At the TASK level, an interstitial H defect in the near-interface region of an amorphous HfO₂/monolayer WS₂ stack (monolayer WS₂, 0.4 Å from interface 2, O CN = 1 at q = +1, Hf CN = 1 at q = -1) (remark: one site in one model; a metastable level in HSE06; the same calculation in HSE06 missed its lab check) shows a transition level above valence band of monolayer WS2 (0/-1) of 1.15 eV.